DFT results

## Co2CrTe6 (R3)
r²SCAN results
universal elastic anisotropy index: 0.14

## Br4 Os1 Tb4 (No. 15)
r²SCAN+rVV10 results
principal EFG component V<sub>zz</sub> at the Os site: 18.6 ×10²¹ V/m²
EFG asymmetry (Os): 0.02
Os quadrupolar coupling magnitude: 388 MHz
highest Os NQR frequency: 194 MHz

## Cd1 Se1 (No. 186)
r²SCAN+rVV10 results
√⟨u²⟩ per Cartesian component for Cd at 298 K: 0.154 Å
√⟨u²⟩ per Cartesian component for Se at 298 K: 0.136 Å

## Al2 Au2 Bi1 (No. 139)
r²SCAN results
principal EFG component V<sub>zz</sub> at the Au site: -14.7 ×10²¹ V/m²
EFG asymmetry (Au): 0.00
Au quadrupolar coupling magnitude: 194 MHz
highest Au NQR frequency: 97.2 MHz

## Au2 Bi4 Sr1 (No. 65), 197Au Mössbauer spectrum
r²SCAN+rVV10 results
electric quadrupole splitting at the gold nucleus: -1.53 mm/s
principal EFG component V<sub>zz</sub> at the Au site: -14.4 ×10²¹ V/m²
EFG asymmetry (Au): 0.02

## Rb1 S2 U1 (No. 166)
r²SCAN+rVV10 results
occupied S 3p band center relative to the Fermi level: -3.89 eV

## In2 Ir1 Mg1 (No. 63), 193Ir Mössbauer spectrum
r²SCAN results
electric quadrupole splitting at the iridium nucleus: 1.28 mm/s
principal EFG component V<sub>zz</sub> at the Ir site: 7.53 ×10²¹ V/m²
EFG asymmetry (Ir): 0.81

## Br8 Ca3 Hg1 (No. 166)
r²SCAN+rVV10 results
Hg quadrupolar coupling magnitude: 23.9 MHz
highest Hg NQR frequency: 12.0 MHz

## Ba4 O8 Rh1 Sb1 (No. 65), La at the Ba position (La<sub>Ba</sub>), site 4i at 0 0.35 0, in the growth that favours it most
r²SCAN with HSE06 band edges results
remark: further charges may be stable
defect formation energy E^f for a mid-gap Fermi level: 0.83 eV

## Ca1 Fe1 O12 P3 Ti1 (No. 161), at 300 K
r²SCAN+U results
50% thermal conductivity accumulation frequency at 100 nm grain size: 82 cm^-1
90% thermal conductivity accumulation frequency at 100 nm grain size: 285 cm^-1

## C<sub>34</sub>H<sub>22</sub>S<sub>4</sub> (No. 12)
r²SCAN+rVV10 shifted to the HSE06 gap results
589 nm refractive index: 1.67

## Ag1 Ba1 P1 (No. 194)
r²SCAN+SOC results
remark: The undoped crystal's own electrons and holes change the coefficient by 10 μV/K or more up to 10¹⁸ per cm³ at 600 K and up to 10¹⁹ at 900 K, and the second set's often at heavier doping and lower temperature too. Those values hang on the gap, and on giving electrons and holes the same relaxation time. r2SCAN usually makes a gap too narrow. HSE06 gives these bands a gap of 0.74 eV
Seebeck coefficient along c at zero doping and T = 300 K: -95 μV/K
Seebeck coefficient along c at zero doping and T = 900 K: -21 μV/K